tetragonal In2Se2S (space group I4_1md), interstitial copper / r²SCAN+rVV10 (remark: may include the filling of a band) / binding energy E_b of one inserted Cu atom -1.48 eV
hexagonal Sc2GeN (space group P6_3/mmc), interstitial copper / DFT (PBEsol) / binding energy E_b of one inserted Cu atom -0.57 eV / relaxation volume of one Cu interstitial 10.5 Å³ / change in total magnetic moment of the cell on adding one Cu atom 0.00 μ_B
trigonal palladium metaarsenate (PdAs2O6) (space group P-31m), interstitial copper / r2SCAN meta-GGA / binding energy E_b of one inserted Cu atom -1.89 eV / relaxation volume of one Cu interstitial 24.5 Å³ / change in total magnetic moment of the cell on adding one Cu atom 1 μ_B
tetragonal ordered Hg0.5Cd0.5Te (space group P-4m2), interstitial copper / r²SCAN+rVV10 (remark: may include the filling of a band) / binding energy E_b of one inserted Cu atom -1.55 eV